DFT results

Within HSE06 ΔSCF on r²SCAN+rVV10 geometries, a C atom (in CH3Cl2Si; bonded to 3 H and Si) of reacted SiMeCl3 (split into CH3Cl2Si (on O) and Cl (on Hf)) on amorphous HfO$_{2}$ surface with OH at an areal density of 6.7 nm⁻² (areal coverage of 0.84 per square nanometer) (remark: not checked against measurements; one small patch, and a learned potential made the glass; other products may be lower) is found to have a core-level C 1s binding-energy shift (relative to C bonded to 3 H and Si in gaseous SiMeCl3) of -1.84 eV.